DFT results

formula  symmetry  system  functional  net magnetic moment μ [μB per atom]
Cl8FeLi6  Fm-3m, no. 225  -  DFT (LDA)  0.3
CoFe6Ni5  P4/mmm, no. 123  -  DFT-PBE  1.7
Fe3Ni5Pt4  Pmmm, no. 47  -  DFT-r2SCAN  1.3
Co2Fe3Pd  P4/mmm, no. 123  -  DFT-PBE  2.0
CoNiO4Pd2  C2/m, no. 12  -  DFT-PBEsol  0.1
MoReTe4  P-6m2, no. 187  -  rev-vdW-DF2  0.1
Co3AuSb8  R-3  -  DFT-PBE  0.0
FeCoPt  C2/m  +3% biaxial strain in the (100) plane  DFT (LDA)  1.6